First-principles data

compound & symmetry & system & method & remark & result \\
\hline
gallium(III) arsenide & - & complex of a H interstitial defect and a missing As atom (H$_{\mathrm{i}}$–v$_{\mathrm{As}}$), net spin 0 μB at charge 0 and 1 μB at charge -1, in a metastable form at charge 0 and -1 & hybrid DFT (HSE06) & one charge is never the lowest (negative U) & transition level above valence band (0/-1) 1.20 eV; transition level below conduction band (0/-1) 0.15 eV \\
rutile stannic oxide & - & substitutional In on the Sn site (InSn) & DD-RSH-CAM & the carriers may be the host's own; a charge may not be stable; the host's gap may be too wide; this method missed its lab check & transition level above valence band (+1/0) 1.48 eV; transition level below conduction band (+1/0) 2.66 eV \\
MgZnO2 & Pmc21 & Er on Mg's site, an ordered alloy & HSE06 + a hydrogenic model with r2SCAN's band mass & the host's gap may be too narrow; this method missed its lab check; 4f levels left out & transition level above valence band (+1/0) 3.78 eV; transition level below conduction band (+1/0) 0.08 eV \\
stibnite antimony sulfide & - & Au interstitial defect (Au$_{\mathrm{i}}$) & hybrid DFT (HSE06) & a lower state may be missing; spin-orbit coupling matters here, and is left out; less sure for a partly filled d or f shell; a charge may not be stable; this method missed its lab check & transition level above valence band (+3/+1) 0.20 eV; transition level below conduction band (+3/+1) 1.63 eV \\